Computed values

At the ωB97X-D3(BJ) level, gaseous Sc(NH2)(OiPr)2⁻ (doublet, anion of: amidodiisopropoxoscandium) shows a stockholder (Hirshfeld) charge on Sc of 0.14 e, a net Hirshfeld charge on the amido (NH2) group of -0.35 e, a Hirshfeld charge on each isopropoxo ligand of -0.40 e, a spin population (Hirshfeld) of the scandium atom of 0.90, a sum of Hirshfeld atomic spin populations over the amido ligand of 0.02 and a Hirshfeld spin population on each isopropoxo ligand of 0.04. According to ωB97X-D3(BJ), gaseous Sc(OAc)3⁻ (doublet, anion of: tris(acetato)scandium) (remark: the ion is at best metastable) has a stockholder (Hirshfeld) charge on Sc of 0.58 e, a least positive Hirshfeld charge on one acetato ligand of -0.82 e, a most positive Hirshfeld charge on one acetato ligand of -0.38 e, a spin population (Hirshfeld) of the scandium atom of 0.08, a lowest Hirshfeld spin population on one acetato ligand of 0.01 and a highest Hirshfeld spin population on one acetato ligand of 0.91.